DFT results

Crystal & Space group & Case & Functional & Result \\
\hline
SrCaCuGeSi2 & Fmmm & (111) surface, ending in CuSi over SrCa & DFT-r2SCAN & Δz of surface Cu (positive away from the slab center) -0.39 Å; Δz of surface Si (positive away from the slab center) 0.03 Å \\
GaPdY & Pnma & (100) facet, Y termination above Ga & DFT-r2SCAN & Δz of surface Y (positive away from the slab center) -0.29 Å \\